Computed values

When a neutral Ag-on-Pd antisite in LaPd4Ag2 (I4/mmm) (28-atom cell, from the pure elements) is calculated with SOGGA (remark: doubtful: it includes the strain energy of another functional's geometry), the energy of formation is 0.15 eV. We ran PBEsol on the (010) surface of SrZrPdTe₃ (strontium zirconium palladium telluride) (P2₁/m) (film 8.2 angstroms in thickness) and found that its surface energy is 0.67 J/m². We ran LDA+SOC on Y2CoAg (P4/mmm) and found that its calculated band gap is 0.00 eV. When a thin film exposing the (010) face of Au₆Ag₅Sn intermetallic (film thickness ca. 9 Å, Miller–Bravais indices {11-20} in the underlying hexagonal lattice) is calculated with HSE06, the average DOS within approximately ±0.2 eV of the Fermi level is 0.258 states/eV per atom. We ran vdW-DF3-opt2 on the point defect P_{Se} in PbSe₂ (lead diselenide) (I4/mcm) (on 1 of 16 sublattice sites) (remark: doubtful) and found that its energy of substitution is 0.86 eV. When As substituting for Si in Ir3NiSi2 (P-4m2) (1 in 8) is calculated with SCAN+rVV10 (remark: doubtful: it includes the strain energy of another functional's geometry), the energy of substitution is 1.20 eV. We ran TM on the (112̄0) surface of Sr₃Ca₅ intermetallic (R3̄m) (film 10.0 angstroms in thickness) and found that its work function φ is 2.75 eV. When the (010) surface of OsTe₂ (osmium ditelluride) (Pnnm) (film 16.0 angstroms in thickness) is calculated with MACE-MPA-0 (machine-learned potential), the surface energy is 0.77 J/m².